Computed values

TaPd2 (space group I4/mmm) by DFT (PBEsol) => formation enthalpy -0.46 eV per atom
Ca$_4$SnP (space group No. 123) by HSE06 hybrid DFT (remark: doubtful: it includes the strain energy of another functional's geometry) => formation enthalpy -0.79 eV per atom
K$_4$H$_3$F (space group No. 139) by r2SCAN meta-GGA => formation enthalpy -0.95 eV per atom
Mn$_3$Fe$_5$ (space group No. 166) by r2SCAN meta-GGA (remark: not the ground state; doubtful: it includes the strain energy of another functional's geometry) => formation enthalpy 0.66 eV per atom